{"formula": "hexagonal antiperovskite LiBa3N", "xc": "PET-OMat-S (machine-learned potential)", "energy of formation [eV per atom]": -0.26}
{"formula": "Mg1 Te4 Y2", "sg": "P-6m2", "xc": "DFT (LDA)", "volume [Å³ per atom]": 37.8}
{"formula": "Hf1 N1 Nb1 O3", "sg": "P21", "xc": "DFT-PBEsol", "remark": "doubtful", "mean electron mass [electron masses]": 2.05}
{"formula": "Cd1 Se2 Te5 Zn6", "sg": "R3m", "xc": "MACE-MPA-0 (machine-learned potential)", "lowest optical phonon at the zone centre (negative if imaginary) [cm⁻¹]": 20.39}